With r2SCAN+rVV10, we obtain for BaLiCl₃ [C222₁, No. 20] a net spin moment of 0.00 μ_B/atom.
Calculations on Mg3Nb4O13 [P-1] (no spin) with r2SCAN yield a formation energy of -2.86 eV/atom.
With PBE, we obtain for ScCuP₂Se₆ [P31c, No. 159] a formation energy of -0.52 eV/atom.
Calculations on InCuRb₂Br₆ [R-3, No. 148] with r2SCAN+rVV10 yield a net spin moment of 0.00 μ_B/atom.
Calculations on OsNb₂B₂ [P4/mnc, No. 128] with r2SCAN yield a relative excess of N(E) just below E_F over N(E) just above of 0.0 % and a DOS on the side of E_F with fewer states of 0.48 per eV per atom.
Calculations on TlCaHfF7 [Cmcm] with r2SCAN yield a net spin moment of 0.00 μ_B/atom.
Calculations on Hf₂PS₂ [P6₃/mmc, No. 194] with r2SCAN+rVV10 yield a ρ_calc of 7.26 g cm⁻³, a cohesive energy E_c of 6.23 eV/atom and a density of states at the Fermi energy of 0.359 per eV per atom.
With a fit to the RPA's screening (on r2SCAN's bands), we obtain for Li2LuScO4 [P2/c] an inverse screening length of 1.41 Å⁻¹.
With r2SCAN+U, we obtain for CrScRbF₆ [P4mm, No. 99] a formation energy of -3.47 eV/atom.
With r2SCAN, we obtain for Tc₃Li₅O₁₃ [P2₁, No. 4] a ρ_calc of 2.95 g cm⁻³, an energy above the convex hull of competing phases of 70 meV per atom and a cohesive energy E_c of 4.81 eV/atom.
Calculations on AlCe₂B₉ [Cmmm, No. 65] with r2SCAN (remark: the magnetic order is undecided) yield a maximum atomic magnetic moment μ_max of 1.01 μB, a magnetisation μ_0M of 0.09 T and an unsigned degree of spin polarisation at E_F of 27 %.
Calculations on In2TeS [Pmn21] with r2SCAN+rVV10 yield a net spin moment of 0.00 μ_B/atom.
Calculations on InCa₃ [Fm-3m, No. 225] with r2SCAN yield a volume of 32.5 A^3/atom.
With HSE06, we obtain for PbAu2S2 [P21/c] a theoretical band-gap energy of 1.92 eV.
With r2SCAN, we obtain for TlLa₃ [Pm-3m, No. 221] (non-spin-polarized) a formation energy of -0.32 eV/atom.
Calculations on CuNiO₅S [C2/c, No. 15] with r2SCANh yield a net spin moment of 0.00 μ_B/atom.
With PBE, we obtain for Os₂CeB₂ [Fddd, No. 70] a ρ_calc of 12.01 g cm⁻³, an energy above the convex hull of competing phases of -31 meV per atom, a cohesive energy E_c of 7.20 eV/atom and a density of states at the Fermi energy of 0.71 per eV per atom.
Calculations on Ca2ZrTeO6 [P21] with r2SCAN yield a volume of 13.8 A^3/atom.
Calculations on FeTiBaAs₂ [Cmme, No. 67] with r2SCAN yield a volume of 22.6 A^3/atom.
With r2SCAN, we obtain for NiPrBaO₄ [Amm2, No. 38] (remark: 4f moments left out) a maximum atomic magnetic moment μ_max of 1.32 μB, a magnetisation μ_0M of 0.00 T and a min(E_non-FM) − E_FM of -62 meV per magnetic atom.
With PBE, we obtain for GaLiSeS [P2₁/c, No. 14] a net spin moment of 0.00 μ_B/atom.
Calculations on LaMnO₆H₂ [F222, No. 22] with r2SCAN yield a theoretical direct band gap of 1.12 eV.
With HSE06, we obtain for CdSiTe3 [C2/m] a theoretical direct band gap of 1.36 eV.
Calculations on CoLi₂SiO₄ [I-42m, No. 121] with harmonic phonons (r2SCAN+U, with PBE+U's Born charges) yield a lowest ω_opt(Γ) (r2SCAN+U, < 0 if imaginary) of 209 cm⁻¹, an ω_max(Γ) (r2SCAN+U, no LO-TO splitting) of 881 cm⁻¹, a r2SCAN+U frequency of the lowest cell-doubling zone-boundary phonon (imaginary modes listed as negative) of 111 cm⁻¹, a lowest phonon frequency ω_min in r2SCAN+U (negative if imaginary, otherwise set to 0) of 0 cm⁻¹, a maximum phonon frequency (r2SCAN+U) of 981 cm⁻¹ and a r²SCAN+U mean phonon frequency ⟨ω⟩ of 459 cm⁻¹.
Calculations on GeNb2Te4 [P21/c] with r2SCAN yield a net spin moment of 0.00 μ_B/atom.
Calculations on rock-salt ThS with r2SCAN yield a G-modulus of 41 GPa and a Young's modulus E of 110 GPa.
With vdW-DF3-opt2, we obtain for SmBi3O4Cl4 [Pmm2] a volume of 18.4 A^3/atom.
Calculations on AgRbF₄ [I4/mcm, No. 140] with PBE0 yield a net spin moment of 0.00 μ_B/atom.
With r2SCAN, we obtain for KHoO2 [R-3m] a volume of 15.8 A^3/atom.
Calculations on KSnAs [P63mc] with HSE06 yield a theoretical direct band gap of 0.92 eV.
With r2SCAN, we obtain for MgBa₂N₂ [Ibam, No. 72] a formation energy of -0.59 eV/atom.
With GW (G₀W₀@HSE06), we obtain for BiKClF₇ [C2/m, No. 12] (start: HSE06) a theoretical band-gap energy of 6.80 eV.